DFT results

Calculations on oxygen-assisted abstraction Mo(CH<sub>2</sub>CHCH<sub>2</sub>)<sub>4</sub>* + O* → Mo(CH<sub>2</sub>CHCH<sub>2</sub>)<sub>3</sub>(CH<sub>2</sub>CHCH)* + OH* on Mo(110) precovered with 9.1 O per nm² (lateral cell area: 1.75 nm²) with r2SCAN+rVV10//rev-vdW-DF2 (remark: the same calculation in rev-vdW-DF2 missed its lab check on clean surfaces' barriers; it binds differently on the clean surface; the clean surface's cell may differ in width) yield an energy of the transition state less that on the clean surface, both relative to the gas of 1.80 eV. Calculations on the reaction Ru(tmm)(CO)3* → Ru(tmm)(CO)2* + CO* on Ru(0001) precovered with 7.5 CO per nm² (1.59 nm² cell, tmm: trimethylenemethane) with RPBE//rev-vdW-DF2 (remark: an earlier saddle may be higher; the clean surface's value is doubtful) yield an energy of the transition state less that on the clean surface, both relative to the gas of 2.26 eV.